crystal & space group & system & method & remark & result \\
\hline
a-In–Ga–Zn–O with cation ratio In:Ga:Zn = 5:1:6 & - & In atom (bonded to 5 O; 2.70 Å from the defect) at interstitial H (charge -1; as a hydroxyl; nearest metals Zn at 2.4 Å, Zn at 2.4 Å, In at 2.6 Å, In at 2.7 Å and Ga at 3.1 Å) & HSE06 on r²SCAN geometries & such values missed their lab check, which had only other elements; a learned potential made the glass; it may ionize in a larger cell; metals trap two of the electrons, and in HSE06 such forms are almost never as stable as charge +1; the sign means little, as η is near 1 & quadrupole coupling C_Q of ¹¹⁵In 270 MHz \\
monoclinic zirconia & - & complex formed by a carbon-on-oxygen substitution and a hafnium-on-zirconium substitution, charge +3, spin 1/2, on the O site with 3 Zr at a mean 2.09 Å, about C1 symmetry, nucleus: Zr with 7 O at 2.09 to 2.23 Å, 2.92 Å from the atom with the most spin & HSE06 & the isotropic part lacks core polarization & axial ⁹¹Zr hyperfine coupling b (A∥ = a + 2b) -1.84 MHz \\
N at the Σ5 (001) twist grain boundary in fcc Ir & - & one solute atom per 0.74 nm² & PBEsol & only its sign in r2SCAN was checked against measurements & Rice-Wang change in the work of separation per solute atom (negative if embrittling) (solute left where the cleavage finds it) -1.34 eV \\
amorphous In-Zn mixed oxide with a molar In-to-Zn ratio of 1:5 & - & O atom (bonded to 4 Zn; 3.36 Å from the defect) at an O vacancy (charge +2; the missing O was bonded to 2 In and 2 Zn; nearest metals Zn at 2.0 Å, In at 2.4 Å, Zn at 2.6 Å, In at 2.9 Å and Zn at 3.3 Å) & LAK on r²SCAN geometries & such values missed their lab check; a learned potential made the glass & quadrupole coupling C_Q of ¹⁷O 1.85 MHz \\
In2O3 (Ia-3) with Ge on 1.56% of the In sites (4.8×10²⁰ cm⁻³) & - & periodic array of neutral dopants, site beside 6 O, at the undoped r2SCAN lattice, site symmetry -3, no spin-orbit coupling & TASK on r²SCAN geometries & not checked against measurements; another form is close in energy, and other methods may prefer it & band velocity relative to the undoped band's (corrected for the array's band folding, at the Fermi surface) 1; spectral weight kept by the unfolded band (at the Fermi surface) 98 %; share of the band on Ge (at the Fermi surface) 1.6 %; share of the band on the replaced atom before doping (at the Fermi surface) 0.9 % \\
outdiffusion of nitrogen at the ZrSi$_2$(021) surface with Si termination & - & axes c < a < b, 1.6 N atoms/nm², from its most stable site 2.58 to 5.16 Å deep to that up to 2.58 Å deep & rev-vdW-DF2 & not checked against measurements; not the effective barrier, as the route passes a lower minimum that would trap the atom & energy of the saddle point relative to the starting site (without zero-point energy) 0.48 eV \\
(010)-oriented β-Ga$_2$O$_3$ with a hydroxylated surface (terminal OH: 5.8 × 10¹⁴ cm⁻², bridging OH: 5.8 × 10¹⁴ cm⁻²) & - & Ti atom (in Cl3Ti; bonded to 3 Cl, and to 3 O of the surface) of the adsorbed product of the step O-H* + TiCl4 → O-TiCl3* + HCl, coverage = 0.73/nm2 & r²SCAN ΔSCF on r²SCAN+rVV10 geometries & its lab check passed, but had no case like this; its calibration, in a metal, may not carry over; the product may have lower forms; less sure, as electrons probably drifted into a level that the hole pulls down; less sure for a transition metal in a compound & core-level Ti 2p3/2 binding energy (from the vacuum level of the adsorbate-free surface, calibrated to one measured line) 463.42 eV \\
MoO$_2$Cl$_2$* → MoOCl$_2$* + O* on Mo(321) already carrying 7.2 × 10¹⁴ CH$_3$/cm² & - & periodic surface cell of 1.11 square nanometres & harmonic transition-state theory on RPBE//rev-vdW-DF2 & the saddle has no imaginary mode on a rigid slab; the layer rearranges into a higher form than its reference, and a lower one may exist; the search may have missed a lower arrangement of the layer; may be too fast, as any rise to the separated fragments isn't counted & log10 of the reaction probability per collision from the gas (300 °C, if the layer doesn't block it) -1.9 \\
SiH$_4$ adsorbed on a silicon-terminated Mo$_3$Si(110) slab precovered with 5.9 iodine atoms per nm² & - & periodic surface cell of 1.35 square nanometres & RPBE//rev-vdW-DF2 & a rough estimate, and no saddle & energy to press the molecule through the layer, relative to the gas 1.93 eV \\
a-In–Ga–Zn–O with cation ratio In:Ga:Zn = 10:1:1 & - & In atom (bonded to 5 O; 3.66 Å from the defect) at interstitial H (charge +1; as a hydroxyl; nearest metals In at 2.6 Å, Ga at 2.7 Å, In at 2.7 Å, In at 3.3 Å and In at 3.4 Å) & LAK on r²SCAN geometries & such values missed their lab check, which had only other elements; a learned potential made the glass; includes a lasting rearrangement of the glass & quadrupole coupling C_Q of ¹¹⁵In -135 MHz \\
a shorted capacitor of polar (Pca21) Hf0.5Zr0.5O2 (001) between Mo(110) electrodes & - & 8 cation planes thick, ordered alloy, bcc Mo strained to fit the film, abrupt single-domain model, polarization counted from cubic fluorite, with 1 O added for each outermost cation at its top interface, at the bottom electrode & LDA on r²SCAN+rVV10 geometries & the same calculation in r2SCAN+rVV10 missed its lab check; includes any change in the interface's bonding & change in the electron barrier on polarization switching (pointing away from the electrode minus toward it) 0.09 eV \\
a single Fe adatom on bare AlN(10-10) & - & - & r²SCAN+rVV10 & this method missed its lab check on barriers & hopping diffusion barrier in the second easiest direction 1.351 eV \\
Si2CN4 & Aea2 & interstitial Ar, in the growth that favours it most, with chemical potentials relative to the elements of 0 eV for Ar & r²SCAN with HSE06 band edges & a lower state may be missing; not checked against measurements & formation energy with Fermi level at valence band top (charge 0) 1.07 eV; formation energy with Fermi level at valence band top (charge -1) 6.44 eV; formation energy with Fermi level at valence band top (charge -2) 10.44 eV; formation energy with Fermi level at valence band top (charge -3) 16.57 eV; formation energy with Fermi level in mid gap 1.07 eV \\
homogeneous gas reaction in which InF3 and BCl3 swap ligands to yield InClF2 and BCl2F & - & - & r²SCAN-D4//ωB97X-D3(BJ) & not checked against measurements & reaction enthalpy at 298 K -120.0 kJ/mol \\
amorphous In-Ga-Zn oxide (In:Ga:Zn = 4:1:1) & - & O atom (bonded to 2 In and 1 Ga; 3.05 Å from the defect) at an O vacancy (charge 0; the missing O was bonded to 3 In; nearest metals In at 1.7 Å, In at 2.1 Å, In at 2.5 Å, In at 3.1 Å and In at 3.1 Å) & LAK on r²SCAN geometries & such values missed their lab check; a learned potential made the glass; it may ionize in a larger cell & quadrupole coupling C_Q of ¹⁷O 5.66 MHz \\
clean monoclinic HfO$_2$($\bar{1}$11) & - & ordered monolayer of the carboxylic acid C7HF5O2 (R-COOH → RCOO* + H*, R = pentafluorophenyl, H* on a surface anion) & r²SCAN+rVV10 on rev-vdW-DF2 geometries & this kind of calculation missed its lab check & packing density with the lowest energy per molecule (out of 2.29 and 3.44) 2.29 molecules/nm² \\
polar orthorhombic (Pca21) Hf0.5Zr0.5O2 with K on 6.25% of the cation sites and compensating vacancies on 4.69% of the O sites & - & stress-free, one quasi-random Hf15Zr15K2O61 cell & r²SCAN+rVV10 & a more distorted form of the stress-free polar phase is lower & density 7.810 g/cm³; effective polar phonon frequency 303 cm-1 \\
InGaZnO$_4$ (space group R3m) with 4% Ge substitution on the Ga sublattice (4.9×10²⁰ cm⁻³) & - & Ga/Zn layer-ordered crystal, periodic neutral dopants, pristine r2SCAN cell, no SOC & TASK on r²SCAN geometries & the same calculation in HSE06 missed its lab check & rise of the absorption edge (undoped host with as many electrons in rigid bands) 0.721 eV; optical effective mass (undoped host with as many electrons in rigid bands) 0.369 m_e; unscreened plasma energy (undoped host with as many electrons in rigid bands) 1.35 eV \\
entrance-channel complex of the gas-phase Rh(NH$_2$)Cl$_2$ + NH$_3$ → Rh(NH$_2$)$_2$Cl + HCl protolysis & - & triplet spin state & ωB97X-D3(BJ) & - & H-Cl distance (bond that the reaction forms) 2.84 Å; H-Cl Mayer bond order (bond that the reaction forms) 0.00 \\
nitrided SiO$_2$ on Si$_{0.75}$Ge$_{0.25}$(110) biaxially strained to Si & - & Si atom (bonded to 1 N at 1.72 Å and 2 Si at 2.29 to 2.31 Å; 1.7 Å from the defect's centre; 1.0 Å into the Si0.75Ge0.25 from the interface) at an N dangling bond (backed by two Si) (charge 0; spin moment 1 μB; 0.2 Å into the Si0.75Ge0.25 from the interface) in a stack & HSE06 & one small model of the interface; the defect has rebonded away from its first site & intrinsic-atomic-orbital (IAO) charge of Si (ground state) 0.36 e \\
GaAl3P4 & P-43m & interstitial Pt, an ordered alloy & HSE06 & - & distance from the Pt atom to its nearest neighbour, P (charge +2) 2.16 Å; distance from the Pt atom to its nearest neighbour, P (charge +1) 2.24 Å \\
H$_3$PO$_4$-assisted Si(NHSiH$_3$)(NH$_2$)$_2$-NH$_2$ + H2O reaction (aqueous Si–N cleavage, silicon nitride cluster model) & - & 3 additional explicit H₂O, etchant at 1 mol L⁻¹, associative reaction path & LC-ωPBE-D3(BJ)/SMD//B3LYP-D4 & this method missed its lab check & Gibbs energy of the second transition state relative to the separated reactants (2 H transfers, 25 °C) -24.4 kJ/mol; Gibbs energy of the third intermediate relative to the separated reactants (adduct, 25 °C) -68.3 kJ/mol \\
HfC & Fm-3m & Y on Hf's site, rich limits set by the pure elements or spontaneous vacancies, ignoring other compounds & PBEsol on r²SCAN geometries & not checked against measurements & solution energy (Hf-rich, Y from bulk Y) 1.34 eV; solution energy (C-rich, Y from bulk Y) 0.13 eV \\
amorphous In-Ga oxide (In:Ga = 1:5) & - & O atom (bonded to 3 Ga at 1.86 to 1.89 Å), defect-free, quenched sample 4 & LAK on r²SCAN geometries & such values missed their lab check; a learned potential made the glass & quadrupole coupling C_Q of ¹⁷O 5.19 MHz \\
a-In–Ga–Zn–O with cation ratio In:Ga:Zn = 2:1:1 & - & O atom (bonded to 1 In, 1 Ga and 2 Zn at 1.85 to 2.18 Å), undefected host, quenched structure no. 8 & LAK on r²SCAN geometries & such values missed their lab check; a learned potential made the glass; the sign means little, as η is near 1 & quadrupole coupling C_Q of ¹⁷O 3.75 MHz \\
a-In–Ga–Zn–O with cation ratio In:Ga:Zn = 1:1:2 & - & O atom (neighbours Ga at 1.91 Å (which has 4 O), Ga at 1.94 Å (4 O), Zn at 1.95 Å (4 O)), non-defective cell, melt-quench realization 6, spectrum broadened by 1 eV, photon energies calibrated using the experimental ZnO peak & r²SCAN with half a core hole & such values missed their lab check; a learned potential made the glass & onset of the O K-edge absorption (where the cross-section reaches 0.25 Mb) 532.48 eV; centroid of the O K-edge absorption (over 528 to 548 eV) 538.81 eV; peak energy of the O K-edge absorption (1st of 4 peaks) 534.5 eV; peak energy of the O K-edge absorption (2nd of 4 peaks) 536.7 eV; peak energy of the O K-edge absorption (3rd of 4 peaks) 538.5 eV; peak energy of the O K-edge absorption (4th of 4 peaks) 541.8 eV \\
amorphous Ta2O5 & - & one Kr atom, at one cell's lowest site, centred 2.81 Å from the nearest atom of the undisturbed glass, closest contact Kr to O 2.96 Å & r²SCAN+rVV10 & not checked against measurements; a learned potential made the glass & solution energy (from the free gas, negative if bound) 0.10 eV; zero-point correction to the solution energy 0.02 eV \\
aqueous cleavage of the Si-O bond of SiF-O at a corner of the cube Si8O12, whose other corners bear H (a cluster model of SiO2) by OH⁻ & - & 3 additional explicit H₂O, etchant at 1 mol L⁻¹, associative reaction path & r²SCAN-D4/SMD//B3LYP-D4 & this method missed its lab check & Gibbs energy barrier at 25 °C (largest rise from the reactants or any minimum reached first) 49.4 kJ/mol; log10 of the Eyring rate per bond in s⁻¹ (25 °C, 1 mol/L of etchant) 4.1 \\
hydroxylated α-cristobalite SiO$_2$(101) (single silanols, 4.9 OH/nm²) & - & N atom (in a molecule with no bond to the surface; bonded to 3 C and Al) of intact adsorbed AlH3(NMe3), coverage = 0.61/nm2 & r²SCAN ΔSCF on r²SCAN+rVV10 geometries & its lab check passed, but had no case like this & core-level N 1s binding energy (from the vacuum level of the adsorbate-free surface, calibrated to one measured line) 406.74 eV \\
diamond cubic Si & Fd-3m & Se on Si's site next to Te on Si's site, charge +1, spin 1/2, about C3v symmetry, nucleus: Si with 4 Si at 2.34 to 2.36 Å, 5.79 Å from the atom with the most spin, mean of 3 alike & r²SCAN on HSE06 geometries & probably depends on the cell's size; sensitive to the k-mesh; the isotropic part lacks core polarization & isotropic ²⁹Si hyperfine coupling a -15.0 MHz; axial ²⁹Si hyperfine coupling b (A∥ = a + 2b) -0.47 MHz \\
Si-N cleavage reaction in silicon nitride wet etching by aqueous OH⁻ (model cluster Si(NH$_2$)$_2$(OH)-NHSiH$_3$) & - & 4 additional explicit H₂O, etchant at 1 mol L⁻¹, associative reaction path & r²SCAN-D4/SMD//B3LYP-D4 & this method missed its lab check; ωB97M-V's Si-N barriers are far below those from measured etch rates & Gibbs energy barrier at 25 °C (largest rise from the reactants or any minimum reached first) 56.0 kJ/mol; log10 of the Eyring rate per bond in s⁻¹ (25 °C, 1 mol/L of etchant) 3.0 \\
amorphous Ga-Zn mixed oxide with a molar Ga-to-Zn ratio of 2:1 & - & Ga atom (bonded to 4 O at 1.81 to 1.94 Å), undefected host, quenched structure no. 4 & r²SCAN with semicore states & such values missed their lab check; a learned potential made the glass & quadrupole coupling C_Q of ⁷¹Ga 25.3 MHz \\